Simulation summary

| crystal | method | remark | reaction enthalpy at 298 K [kJ/mol] | reaction entropy at 298 K and 1 bar [J/(mol K)] |
|---|---|---|---|---|
| gas-phase reaction Pt(MeCp)Me3 + H2O → Pt(MeCp)Me2(OH) + CH4 | PBE0-D3(BJ) | not checked against measurements | 30.4 | -13 |